Formula, Case, Functional, Remark, ⁷¹Ga quadrupole coupling constant (C_Q) [MHz], η_Q
amorphous InGaZnO4 of low density (5.24 g/cm³), "Ga atom (bonded to 4 O; 2.92 Å from the defect) at interstitial H (charge -1; as a hydroxyl; nearest metals Zn at 2.5 Å, Zn at 2.6 Å, In at 2.8 Å, Ga at 2.9 Å and Zn at 3.1 Å)", r2SCAN, "such values missed their lab check; a learned potential made the glass; the structure isn't a minimum in HSE06; metals trap two of the electrons, and in HSE06 such forms are almost never as stable as charge +1", 25.0, 0.33